Compound & Symmetry & Case & Functional & Remark & Result \\
\hline
zinc blende SiC & - & pair made of an Al dopant on a Si site and a B dopant on a Si site, 3C polytype, charge -1, spin 1/2, about Cs symmetry, nucleus: B with 4 C at 1.69 to 1.86 Å, part of the defect, 1.69 Å from the atom with the most spin & HSE06 & in a test radical the isotropic part was over 25% off the all-electron value & principal ¹¹B hyperfine coupling constant of smallest magnitude -16.3 MHz; ¹¹B principal hyperfine component A$_2$ (intermediate in magnitude) -22.0 MHz; largest-magnitude principal value of A(¹¹B) -24.1 MHz; core-polarization contribution to the ¹¹B isotropic hyperfine coupling constant -0.81 MHz \\
(0001)-oriented wurtzite Ga$_{0.67}$Sc$_{0.33}$N between short-circuited nickel-terminated NiAl(001) electrodes & - & 8 cation planes thick, ordered alloy with zigzag chains of the rarer cation, CsCl-type NiAl strained to fit the film, abrupt single-domain model & LDA on r2SCAN+rVV10 geometries & the same calculation in HSE06 missed its lab check & electron barrier height for polarization directed away from the interface 1.77 eV; n-type Schottky barrier with polarisation pointing towards the interface 1.38 eV; φ$_{Bp}$ at the interface where P points from the electrode into the film 1.30 eV; hole barrier height for polarization directed toward the interface 1.70 eV \\
Cu & Fm$\bar{3}$m, No. 225 & Ar randomly substituted for Cu, 5.8 per 100 lattice sites & LDA on PBEsol geometries & the lattice partly rebuilt itself on relaxing; a cell changed shape, which a film might not allow & DOS at E$_F$ 0.29 states/(eV atom) \\
Re diffusion along the coincidence interface of Mo(001) with TiN(001) & - & matched at 8:9 surface cells, rotated by 45°, TiN strained by -0.7% and -0.7% & RPBE & the same calculation in r2SCAN missed its lab check; an idealized interface & ΔE$_{seg}$ (reference: most stable solute site in bulk Mo, negative = segregation favored) -0.66 eV \\
amorphous In-Ga oxide (In:Ga = 1:1) & - & O atom (bonded to 2 In and 2 Ga at 1.94 to 2.24 Å), defect-free, quenched sample 5 & HSE06 on r2SCAN geometries & such values missed their lab check; a learned potential made the glass & C_Q (e²qQ/h) of ¹⁷O 3.47 MHz \\
wurtzite AlN & P63mc & Li on Al's site next to Sc on Al's site, charge -1, spin 1/2, about Cs symmetry, nucleus: Li with 4 N at 1.95 to 2.29 Å, part of the defect, 2.29 Å from the atom with the most spin & HSE06 & - & ⁷Li principal hyperfine coupling constant of smallest magnitude -2.33 MHz; intermediate-magnitude principal value of the ⁷Li hyperfine tensor -10.0 MHz; ⁷Li principal hyperfine coupling constant of largest magnitude -10.4 MHz \\
amorphous In-Ga-Zn oxide (In:Ga:Zn = 10:1:1) & - & O atom (neighbours In at 2.07 Å (which has 5 O), In at 2.12 Å (6 O), In at 2.13 Å (6 O); 2.69 Å from the defect) at interstitial H (charge -1; as H on metal; nearest metals In at 1.8 Å, Ga at 2.3 Å, In at 2.9 Å, In at 2.9 Å and In at 3.7 Å) & r2SCAN ΔSCF & not checked against measurements; a learned potential made the glass; usually not the lowest form at this charge; without the cell's charged background, about 0.2 eV higher per unit of positive charge & O 1s XPS binding energy shift vs. the mean over O atoms in the defect-free film -0.39 eV \\
monoclinic ZrO$_2$ & P2$_1$/c, No. 14 & Mn dopant on a Zr site, charge -1, spin 2, about C1 symmetry & r2SCAN on HSE06 geometries & - & integrated spin density summed over all Mn sites 3.79 electrons; integrated spin density summed over all O sites 0.15 electrons; integrated spin density summed over all Zr sites 0.05 electrons \\
NiAl & Pm$\bar{3}$m, No. 221 & vacancy-assisted Cr migration, on Al's site, paired with a vacancy of Al & r2SCAN & this method missed its lab check & E$_a$ for diffusion at constant c$_v$ 2.26 eV \\
amorphous Ga-Zn-O with Ga:Zn = 1:2 & - & O atom (bonded to 2 Ga and 1 Zn; 3.96 Å from the defect) at interstitial H (charge -1; as a hydroxyl; nearest metals Ga at 2.4 Å, Ga at 2.5 Å, Zn at 2.8 Å, Ga at 2.8 Å and Zn at 3.3 Å) & HSE06 on r2SCAN geometries & such values missed their lab check; a learned potential made the glass; it may ionize in a larger cell; metals trap two of the electrons, and in HSE06 such forms are almost never as stable as charge +1; includes a lasting rearrangement of the glass & C_Q (e²qQ/h) of ¹⁷O 5.43 MHz \\
glassy CaMgSi$_2$O$_6$ & - & reaction Mg-O + HF → Mg-F + H-O of one molecule with one Mg-O bond, lowest found in a search over such bonds & PBE0-D3(BJ) on r2SCAN+rVV10 geometries & the same calculation in r2SCAN+rVV10 missed its lab check on reaction energies; a learned potential made the glass; the search is unsure in glasses with a metal; the attacked bond doesn't fully break & overall reaction energy from the free gas molecule and guest-free glass to the product (negative if downhill) -1.64 eV \\
NbSi$_2$ & P6$_2$22, No. 180 & In interstitial migration & r2SCAN & - & Bader charge on In at the saddle point -0.24 e; μ(In) at the transition state 0 Bohr magnetons; relaxation volume at the saddle point 29.0 Å3; nearest indium-silicon distance at the transition state 2.39 Å; nearest indium-niobium distance at the transition state 2.63 Å \\
dissociation of HCl* into Cl* and H* on the Al-terminated ZrAl$_3$(110) surface of the D0₂₃ phase & - & - & harmonic transition-state theory on RPBE//rev-vdW-DF2 & - & decadic logarithm of the forward rate coefficient in s⁻¹ at 200 °C 10.3; decadic logarithm of the forward rate coefficient in s⁻¹ at 300 °C 10.5; decadic logarithm of the forward rate coefficient in s⁻¹ at 400 °C 10.7; 300 °C reverse rate constant per site at unit coverages, log10(k/s⁻¹) -2.6; log10 of the reaction probability per incident gas molecule at 300 °C -3.0 \\
initially bare monoclinic HfO2(-111), after adding 5.3 HF per nm² & - & one impact of a neutral 25 eV Ar atom, incident along the normal, on a line that passes 1.68 Å from H 0.8 Å below the top and 1.51 Å from O 1.7 Å below the top, slab at 0 K & r2SCAN molecular dynamics & the total energy wasn't well conserved; one trajectory, not a mean & maximum O recoil energy in the slab 2.07 eV; maximum Hf recoil energy in the slab 8.98 eV; maximum F recoil energy in the slab 0.27 eV; maximum H recoil energy in the slab 0.25 eV \\
ferroelectric o-phase (Pca21) ZrO$_2$ (001) layer between two grounded Ti-terminated TiN (111) contacts & - & 8 cation planes thick, rock-salt TiN strained to fit the film, abrupt single-domain model, polarization counted from cubic fluorite, with 1/2 N added for each outermost cation at its top interface, polarized toward the top interface & RPBE on r2SCAN+rVV10 geometries & the same calculation in HSE06 missed its lab check & electron barrier height for polarization directed away from the interface 0.81 eV; n-type Schottky barrier with polarisation pointing towards the interface 0.44 eV; φ$_{Bp}$ at the interface where P points from the electrode into the film 3.14 eV; hole barrier height for polarization directed toward the interface 3.51 eV \\
N-doped Si$_3$Ge (P-4m2, 1.04% of Si sites substituted, 3.8×10²⁰ cm⁻³) & - & ordered alloy, periodic array of neutral dopants, site beside 4 Si, at the undoped r2SCAN lattice, site symmetry m, no spin-orbit coupling & LAK on r2SCAN geometries & not checked against measurements; another form is close in energy, and other methods may prefer it; other states lie between the host-like edges & theoretical energy gap change due to doping, between the band edges of host character 0.012 eV \\